DFT results

Q: What does r2SCAN+U give for Mn3In3TiSbO12 in P1?
A: The B0 is 166 GPa.

Q: What does r2SCAN+rVV10 give for Zr2Te3 in R-3?
A: The B0 is 58 GPa.

Task: estimate the r2SCAN result for RbSc3Ti3N7 in R3m.
Answer: B0 191 GPa

Q: What does r2SCAN give for CsMg4P3 in P4/mmm?
A: The B0 is 33 GPa.

Q: What does PBEsol give for Y4Sc3S8 in I4/mmm?
A: The B0 is 90 GPa.

Q: What does r2SCAN+rVV10 give for LiN3O4·2H2O in C2/c?
A: The B0 is 24 GPa.

Q: What does r2SCAN give for Zr6ON6 in P3m1?
A: The B0 is 228 GPa.

Task: estimate the r2SCAN result for stillwellite-type CaBPO5.
Answer: B0 107 GPa

Q: What does r2SCAN give for Bi7Ta3O18 in P1?
A: The B0 is 83 GPa.

Q: What does r2SCAN give for LiY9C6 in P-31m?
A: The B0 is 46 GPa.

Task: estimate the r2SCAN result for cubic antiperovskite Li3SeF.
Answer: B0 51 GPa

Task: estimate the r2SCAN result for Sc3Hf9AsTe23 in P31m.
Answer: B0 24 GPa

Task: estimate the r2SCAN+rVV10 result for NaCa7Cu6O12Cl4 in Amm2.
Answer: B0 91 GPa

Q: What does r2SCAN+rVV10 give for LaY2S4 in R-3m?
A: The B0 is 40 GPa.

Task: estimate the r2SCAN result for NaLiTa4Te3 in Cmcm.
Answer: B0 40 GPa

Task: estimate the r2SCAN+U result for santarosaite (CuB2O4).
Answer: B0 190 GPa